Computed values

IGZO (P2/m, monoclinic), substitutional Au impurity at the Ga site, Ga and Zn ordered in rows, charge +1, spin 1/2, about Cs symmetry, nucleus: Au with 5 O at 1.98 to 2.24 Å, part of the defect, 2.24 Å from the atom with the most spin by r²SCAN on HSE06 geometries => ∫(ρ↑ − ρ↓) dV over the atom's Voronoi cell 0.246 electrons
bond scission in a free AlH$_{3}$(CO) molecule to form AlH$_{3}$ and CO by B2GP-PLYP-D3(BJ)//ωB97X-D3(BJ) (remark: not checked against measurements) => ΔE$_{diss}$(0 K) 0.42 eV
isolated neutral Cs–Pb atom pair, pair energy minus the sum of the isolated-atom energies, lowest state found by scalar-relativistic CCSD(T) (remark: not checked against measurements; lacks spin-orbit coupling, which matters here) => interaction energy at a separation of 2 Å 10.67 eV, interaction energy at a separation of 2.2 Å 5.279 eV, interaction energy at a separation of 2.4 Å 2.460 eV, interaction energy at a separation of 2.6 Å 1.007 eV, interaction energy at a separation of 2.8 Å -0.159 eV, interaction energy at a separation of 3 Å -0.817 eV
Ru on the Mo site at the (112)[1$\bar{1}$0] symmetric tilt grain boundary in C11b MoSi$_{2}$, one solute per 0.82 nm² of GB, occupying the most loosely packed Mo site by DFT-r2SCAN (remark: not checked against measurements) => segregation energy relative to a substitutional site in bulk MoSi$_{2}$ (negative = favorable segregation) 0.14 eV
Si–O bond-breaking reaction in aqueous OH⁻ etching of SiGe oxide, modeled by the SiF$_{3}$-OGe(OH)$_{3}$ cluster, with 3 extra explicit water molecules and 1 M etchant, via an associative route by r²SCAN-D4/SMD//B3LYP-D4 (remark: this method missed its lab check) => relative Gibbs energy of the pre-reactive complex (25 °C, separated reactants as zero) -28.7 kJ/mol, Gibbs free energy of the first transition state (Si-O bond formation and H transfer) relative to the separated reactants at 25 °C -13.6 kJ/mol, free energy of intermediate 1 (adduct) at 25 °C with respect to the separated reactants -86.5 kJ/mol, Gibbs free energy of TS2 (Si–O bond formation) relative to the separated reactants at 25 °C -49.3 kJ/mol, relative free energy at 25 °C of the adduct formed as the second intermediate, with the sum of the isolated reactants set to zero -50.3 kJ/mol, relative free energy of TS3 (3 H transfers, 25 °C, isolated reactants = 0) -35.1 kJ/mol
W monomer on Cu(110) by r²SCAN+rVV10 (remark: the adatom is metastable, as it's lower once it enters or rearranges the surface; functionals disagree on its spin) => energy change when the adatom swaps with a surface atom -0.861 eV
HfO$_{2}$(001) (monoclinic, clean surface), ordered monolayer of the amine C6H7N (R-NH2 → RNH2*, R = phenyl) by optB88-vdW on rev-vdW-DF2 geometries (remark: this kind of calculation missed its lab check; at one density or more, includes a rearrangement of the surface) => preferred areal density based on per-molecule energy (2.53 versus 3.79) 2.53 molecules/nm²
a shorted capacitor of wurtzite Al0.67Sc0.33N (0001) between Ti-ended TiN(111) electrodes, 8 cation planes thick, ordered alloy with zigzag chains of the rarer cation, at +2% biaxial strain, rock-salt TiN strained to fit the film, abrupt single-domain model, planes counted from the interface that the polarization points away from by r²SCAN+rVV10 (remark: not checked against measurements) => local cation–anion polar displacement normal to the interface at cation plane 1 0.59 Å, local cation–anion polar displacement normal to the interface at cation plane 2 0.47 Å, local cation–anion polar displacement normal to the interface at cation plane 3 0.47 Å, local cation–anion polar displacement normal to the interface at cation plane 4 0.47 Å, local cation–anion polar displacement normal to the interface at cation plane 5 0.48 Å, local cation–anion polar displacement normal to the interface at cation plane 6 0.48 Å